Calculated properties

a-HfO2 (6.7 OH/nm²), reaction Hf(NMe2)4 → HfC8H24N4(H)* (in which the surface's O-H bond parts, with what it took from the surface in brackets; Hf(NMe2)4 = tetrakis(dimethylamido)hafnium) at a full inhibitor layer of methanesulfonic acid (bound by MeSO3H + OH* → CH3SO3* + H2O; 4.2 per nm²), 1.19 nm² cell, gas at 10 Pa by transition-state theory on HSE06-D3(BJ)//r2SCAN+rVV10 (remark: not checked against measurements; a product has no bond to the surface, and might desorb; one patch of a glass that a learned potential made; other bonds change too; the product can fall back, so it assumes a further step that takes 1 s; with estimated vibrations) => log10(net TOF / s⁻¹) at 150 °C, without competing reactions -15.5, log10(net TOF / s⁻¹) at 250 °C, without competing reactions -15.6, log10(net TOF / s⁻¹) at 350 °C, without competing reactions -16.5
amorphous In-Ga-Zn oxide (In:Ga:Zn = 2:1:1), O atom (bonded to 3 In and 1 Zn; 3.24 Å from the defect) at an O vacancy holding one H (charge +1; as H on metal; the missing O was bonded to 3 In and 1 Zn; nearest metals In at 1.9 Å, In at 2.5 Å, Zn at 2.6 Å, In at 2.7 Å and In at 3.3 Å) by LAK on r2SCAN geometries (remark: such values missed their lab check; a learned potential made the glass; includes a lasting rearrangement of the glass) => ¹⁷O C_Q 2.16 MHz
Si4O5N2 on Si(001), N atom (bonded to 3 Si at 1.70 to 1.72 Å; 4.7 Å from the defect's centre; 3.7 Å into the amorphous Si4O5N2 from the interface) at interstitial H (charge -1; 4.2 Å into the amorphous Si4O5N2 from the interface) in a stack by HSE06 ΔSCF (remark: atoms' shifts narrowly missed their lab check; one small model of the interface) => ΔBE(N 1s) vs. the interior mean of defect-free amorphous Si4O5N2 -0.32 eV
thermal ALD of Ru on Ru(10-15) from Ru(dmbd)(CO)3, then HCOOH, doses: 10 Pa for 2 s then 100 Pa for 10 s, with 5 s purges, dmbd: 2,3-dimethylbutadiene by a mean-field microkinetic model on RPBE//rev-vdW-DF2 (worse than guessing on published processes) (remark: this model missed its lab check; every site acts as a step edge in the model; the model has no sink for the precursor's carbon, so any that stays limits growth; no growth of Ru; that may be false, as this functional puts deposition too far uphill; a gap in growth may be false, as a full layer can jam in the model) => net growth per cycle (GPC) of Ru at 100 °C 0.0053 atoms/nm²